Sn₄AsI₅ (space group C2/m)
functional: r²SCAN
calculated band gap: 0.50 eV

Pt₃Ag (space group P-6m2)
functional: PBEsol
density of states within about 0.2 eV of the Fermi level: 1.150 states/eV per atom
mean Fermi velocity: 4.078 10⁵ m/s
Drude plasma energy (mean over directions): 7.005 eV
Drude plasma energy (in the basal plane): 7.782 eV
Drude plasma energy (along c): 5.107 eV
resistivity times mean free path, ρλ (mean over directions): 6.117 10⁻¹⁶ Ω m²